Calculated properties

- ordered Ge₀.₆Si₀.₄ (space group #119), bismuth substitutional on silicon (site 1 of 2), substituted fraction x = 1/20: hybrid DFT (HSE06) (remark: doubtful: it includes the strain energy of another functional's geometry) substitution energy 1.7 eV
- B₂BaMgO₅ (space group #5), lanthanum substitutional on barium, substituted fraction x = 1/6: r2SCAN+D4 (remark: doubtful: it includes the strain energy of another functional's geometry) substitution energy 1.5 eV